Calculated properties

When CoBrF (space group C2/m, No. 12) is calculated with HSE06, the calculated layer band gap is 3.70 eV.
We ran HSE06 on PuP2O6F2 (space group C2/m, No. 12) and found that its calculated layer band gap is 3.03 eV.
When Nb4CuC2S4 (space group P3m1, No. 156) is calculated with r2SCAN+rVV10, the calculated layer band gap is 0.00 eV.
We ran HSE06 on Sn2P2O7 (space group C2/c) and found that its calculated layer band gap is 5.32 eV.
When Pb6LaO7Br (space group Cmcm) is calculated with HSE06, the calculated layer band gap is 3.15 eV.
When AgS4 (space group C2/m, No. 12) is calculated with r2SCAN+rVV10, the calculated layer band gap is 0.00 eV.
We ran HSE06 on Nb3SeI3Br3Cl (space group P3m1, No. 156) and found that its calculated layer band gap is 1.61 eV.
When FeMnNiS3 (space group P21/m, No. 11) is calculated with r2SCAN+rVV10, the calculated layer band gap is 0.11 eV and the calculated layer least direct gap is 0.33 eV.
When Ge2VBr6 (space group C2/m, No. 12) is calculated with HSE06, the calculated layer band gap is 2.91 eV.
When C8H7EuO9S (space group P-1, No. 2) is calculated with HSE06, the calculated layer band gap is 2.65 eV.
When Ti3SBr7 (space group P3m1, No. 156) is calculated with HSE06, the calculated layer band gap is 2.10 eV.
We ran r2SCAN+rVV10 on Tl3TeCl7 (space group Cm, No. 8) and found that its calculated layer band gap is 3.06 eV and its calculated layer least direct gap is 3.09 eV.
When C20H12FeN8Pt (space group P-1, No. 2) is calculated with r2SCAN+rVV10, the calculated layer band gap is 1.39 eV and the calculated layer band gap with spin-orbit coupling is 1.35 eV.
We ran HSE06 on SnCrSe3 (space group R-3, No. 148) and found that its calculated layer band gap is 1.52 eV.
When GeP (space group P-3m1, No. 164) is calculated with r2SCAN+rVV10, the calculated layer band gap is 1.58 eV and the calculated layer least direct gap is 2.41 eV.
When Ni(NO3)2·2H2O (space group P21/c, No. 14) is calculated with HSE06, the calculated layer band gap is 5.03 eV.